Computed values

At the r²SCAN on r²SCAN+rVV10 geometries level, a surface Ti atom (bonded to 8 Si, and to F of the adsorbate; 0.1 Å above the adsorbate-free surface's top heavy atom; one of 3 alike) beside reacted ClF3 (split into Cl (on Ti) and 3 × F (on Ti)) on clean C54 TiSi<sub>2</sub>(001) surface (surface concentration Γ = 0.64 nm⁻²) (remark: the thin slab distorts; the surface is metastable, as it has a lower form; other products may be lower) shows an initial-state Bader charge of Ti (no core hole) of 1.51 e and a q<sub>Bader</sub>(Ti) with the core hole (hole charge included) of 1.11 e.